Q: What does DFT-PBEsol give for the band of the O-H stretch of hydrogen-bonded OH bonded to two Al (one mode per cell) at the reacting site after the step O-SiMe3* + Al2Me6 → O-Al2Me5* + SiMe4 (earlier: SiMe3(NMe2) binds at O-H and loses NMe2 as HNMe2) on hydroxylated α-Al2O3(0001), with 15.3 bridging OH per nm² (1.4 nm² cell) (remark: not checked against measurements; the product may have lower forms; rough, from few k-points)?
A: The IR band intensity per simulation cell (sum over both field directions parallel to the surface) is 140 km/mol.

Q: What does RPBE give for N solute at the bcc W Σ17(530)[001] STGB (number of solute atoms per unit GB area = 1.14 nm⁻²) (remark: the same calculation in r2SCAN missed its lab check)?
A: The energy change on moving the solute from its most stable bulk W site to the most stable segregation site (negative if bound) is -2.37 eV.

Q: What does ωB97X-D3(BJ) give for gaseous YH(NMe2)2⁺ (doublet, cation of: bis(dimethylamido)hydridoyttrium)?
A: The Y partial atomic charge (Hirshfeld) is 0.94 e, the Hirshfeld atomic charge of the terminal H on the Y centre is -0.24 e, the lowest charge on any dimethylamino ligand from Hirshfeld population analysis is -0.09 e, the maximum Hirshfeld charge among the dimethylamido ligands is 0.38 e, the Hirshfeld atomic spin population of yttrium is 0.03 and the Hirshfeld spin population of the monatomic H ligand on the central Y is 0.00.

Q: What does HSE06 ΔSCF on r2SCAN+rVV10 geometries give for a surface O atom (bonded to Zn, and to W of the adsorbate; 0.2 Å above the adsorbate-free surface's top heavy atom) beside the adsorbed product of the step O-H* + WF6 → O-WF5* + HF on hydroxylated wurtzite ZnO(10-10), with 3.0 terminal OH, 3.0 bridging OH and 3.0 H2O per nm² of surface (adsorption density 0.75 nm⁻²) (remark: its lab check passed, but had no case like this; the product may have lower forms; less sure, as electrons probably drifted into a level that the hole pulls down)?
A: The EB(O 1s) (adsorbate-free surface E_vac = 0, calibrated to one experimental line) is 536.77 eV and the EB(O 1s) − EB(substrate O 1s) is 1.81 eV.

Task: estimate the PBEsol on HSE06 geometries result for yttrium incorporated on the germanium sublattice in quartz-type germanium dioxide (charge 0, spin 1/2, about C1 symmetry, nucleus: Ge with 4 O at 1.73 to 1.81 Å, 1.81 Å from the atom with the most spin) (remark: a lower, rearranged state exists).
Answer: ⁷³Ge NQCC (eQV_zz/h) -12.5 MHz and N↑ − N↓ in the atom's Voronoi cell -0.007 electrons

Task: estimate the HSE06 band edges on the r2SCAN+rVV10 line-up result for a shorted capacitor of polar (Pca21) Hf0.5Zr0.5O2 (001) on Ti-ended TiN(111) and under Pd(111) (8 cation planes thick, ordered alloy, rock-salt TiN and fcc Pd strained to fit the film, abrupt single-domain model, polarization counted from cubic fluorite, polarized toward the top interface) (remark: this method missed its lab check; the top electrode is strained by up to 5.4%).
Answer: n-type SBH (polarization away from the interface) 1.65 eV, Schottky barrier for electrons ΦBn (P toward the contact) 3.84 eV, hole Schottky barrier height with polarization pointing away from the interface 4.20 eV and p-type Schottky barrier with polarisation pointing towards the interface 2.01 eV

Task: estimate the DFT-r2SCAN result for interstitial H paired with Rh substituting for Cu in copper in Fm-3m (periodic simulation cell of 108 sites) (remark: not checked against measurements; only an order of magnitude, with no vibrational entropy).
Answer: log₁₀ K_pair at 100 °C (dilute-limit equilibrium ratio of pair concentration to the product of isolated-solute concentrations, all per host atom) 3.7 and log₁₀ K_pair at 400 °C (dilute-limit equilibrium ratio of pair concentration to the product of isolated-solute concentrations, all per host atom) 2.5

Task: estimate the HSE06 on r2SCAN geometries result for an O atom (bonded to 1 In and 3 Ga; 3.73 Å from the defect) at an O vacancy (charge +2; the missing O was bonded to 3 In and 1 Ga; nearest metals In at 2.4 Å, In at 2.5 Å, In at 2.5 Å, Ga at 2.5 Å and Ga at 3.2 Å) in amorphous In-Ga-Zn-O (In:Ga:Zn = 1:4:1) (remark: such values missed their lab check; a learned potential made the glass; includes a lasting rearrangement of the glass).
Answer: ¹⁷O quadrupole coupling constant (C_Q) 2.13 MHz